According to PBEsol on HSE06 geometries, a pair made of C replacing Al and an Al vacancy defect (CAl–VAl) in α-Al2O3 (charge -1, spin 1/2, about C1 symmetry, nucleus: Al with 6 O at 1.83 to 1.98 Å, 1.93 Å from the atom with the most spin) has a quadrupole coupling eQVzz/h of ²⁷Al of 7.57 MHz and a net spin on the atom (in its Voronoi cell) of -0.003 electrons.
According to DD-PBE0 on HSE06 geometries, an Al vacancy defect (VAl) in AlN (charge 0, spin 3/2, about C3v symmetry, nucleus: Al with 4 N at 1.86 to 1.89 Å, 1.86 Å from the atom with the most spin, mean of 6 alike) has a quadrupole coupling eQVzz/h of ²⁷Al of -2.69 MHz and a net spin on the atom (in its Voronoi cell) of -0.001 electrons.